First-principles data

[MACE-MPA-0 (machine-learned potential)] Ti4AlN5 in R-3m (remark: without LO-TO splitting): highest Γ-point phonon frequency = 712 cm⁻¹